{"formula": "c-BN(110)/GeSb₂Te₄(0001) heterostructure", "xc": "r2SCAN+rVV10 with HSE06 band edges", "valence band step from GeSb₂Te₄ to BN [eV]": -3.20}
{"formula": "LiZnP(110)/SrF₂(110) heterostructure", "xc": "r2SCAN+rVV10 with HSE06 band edges", "valence band step from SrF₂ to LiZnP [eV]": 6.52, "conduction band step from SrF₂ to LiZnP [eV]": -0.69}
{"formula": "BeS(100)/ZnWO₄(010) heterostructure", "xc": "r2SCAN+rVV10 with HSE06 band edges", "valence band step from ZnWO₄ to BeS [eV]": 2.37, "conduction band step from ZnWO₄ to BeS [eV]": 2.10}
{"formula": "KLaS₂(101̄4)/CdSnAs₂(110) heterostructure", "xc": "r2SCAN+rVV10 with HSE06 band edges", "valence band step from CdSnAs₂ to KLaS₂ [eV]": -1.91, "conduction band step from CdSnAs₂ to KLaS₂ [eV]": 1.35}
{"formula": "Ga₂AsP(001) [zincblende (100)]/GaAs(100) heterostructure, fit 2", "xc": "HSE06", "remark": "not checked against measurements", "valence band step from GaAs to Ga₂AsP [eV]": -0.19, "conduction band step from GaAs to Ga₂AsP [eV]": 0.24}
{"formula": "TiO₂(100) (P4₂/mnm)/SrSe(100) heterostructure", "xc": "r2SCAN+rVV10 with HSE06 band edges", "valence band step from SrSe to TiO₂ [eV]": -2.43, "conduction band step from SrSe to TiO₂ [eV]": -2.00}
{"formula": "BaTe₂(112)/SrTe(100) heterostructure", "xc": "r2SCAN+rVV10 with HSE06 band edges", "valence band step from SrTe to BaTe₂ [eV]": 0.92, "conduction band step from SrTe to BaTe₂ [eV]": -0.19}
{"formula": "cubic CdSe(110)/CuAlS₂(110) heterostructure", "xc": "r2SCAN+rVV10 with HSE06 band edges", "valence band step from CuAlS₂ to CdSe [eV]": -0.26, "conduction band step from CuAlS₂ to CdSe [eV]": -2.00}